Q: What does r²SCAN give for orthorhombic silver tetrathioarsenate (#31) (-1% biaxial strain in the (100) plane)?
A: The hole mass (harmonic mean over directions) is 0.447 m_e, the energy relative to the unstrained cell is 1.083 meV/atom and the mean in-plane stress, positive in tension is -0.735 GPa.

Task: estimate the TASK result for Ca3YNP2 (Immm).
Answer: hole mass (harmonic mean over directions) 0.344 m_e

Q: What does r²SCAN give for Cs2AgIrCl6 (Fm-3m)?
A: The hole mass (harmonic mean over directions) is 2.658 m_e.

Q: What does LDA give for C12H6N2O2S (P21/c) (at 6 GPa)?
A: The hole mass (harmonic mean over directions) is 1.879 m_e.

Q: What does LDA give for rosiaite (lead metaantimonate) (-0.75% uniaxial strain along [1-100])?
A: The hole mass (harmonic mean over directions) is 0.714 m_e, the energy relative to the unstrained cell is 0.361 meV/atom and the uniaxial stress, positive in tension is -1.031 GPa.

Task: estimate the rev-vdW-DF2 result for alpha-germanium(II) selenide (#62).
Answer: hole mass (harmonic mean over directions) 0.359 m_e

Q: What does mBJ give for rhombohedral CaBi2HfO6 (#146) (remark: doubtful)?
A: The hole mass (harmonic mean over directions) is 3.362 m_e.

Task: estimate the r²SCAN result for tetragonal lanthanum orthotantalate (#141) (remark: doubtful).
Answer: hole mass (harmonic mean over directions) 1.657 m_e

Q: What does r2SCAN+D3(BJ)-ATM give for triclinic C8H6N2O2Se4 (#2)?
A: The hole mass (harmonic mean over directions) is 0.534 m_e.

Q: What does rVV10 give for C8H6S2 (P21/c) (-1.5% uniaxial strain along [001])?
A: The hole mass (harmonic mean over directions) is 4.248 m_e, the energy relative to the unstrained cell is -0.018 meV/atom and the uniaxial stress, positive in tension is -0.010 GPa.

Task: estimate the LDA result for tetragonal Tl2ZnF4 (#139).
Answer: hole mass (harmonic mean over directions) 1.545 m_e

Q: What does PBEsol give for tetragonal AgBiSiSe4 (#82)?
A: The hole mass (harmonic mean over directions) is 0.414 m_e.

Task: estimate the r2SCAN+D3(BJ) result for triclinic C2H8Cl2N4Te2Zn (#2) (remark: doubtful).
Answer: hole mass (harmonic mean over directions) 2.937 m_e

Q: What does SCAN give for tetragonal GaBN2 (#115)?
A: The hole mass (harmonic mean over directions) is 0.531 m_e.

Q: What does PBEsol give for orthorhombic Nb2MoO8 (#35)?
A: The hole mass (harmonic mean over directions) is 2.283 m_e.

Q: What does rVV10 give for triclinic C10H2F4O2Se (#2) (remark: doubtful)?
A: The hole mass (harmonic mean over directions) is 7.377 m_e.